Simulation summary

CaC2-type BaO2, (001) slab, 10.4 Å thin film by DFT-LDA => EA 2.48 eV
wurtzite AlN [P63mc], (10-10) surface, 10.8 Å film by GGA-PBE => EA 3.01 eV; vs lab value: AlN (wurtzite, P63mc): electron affinity = 1.9 eV (298 K)
SiGe [Pmma], (100) surface, 9.8 Å film, hydrogen-capped by GGA-PBE => EA 3.44 eV
Hf2SnS6 [C2/m, no. 12], two-dimensional crystal, number of layers: 1 by HSE06@PBE => EA 5.18 eV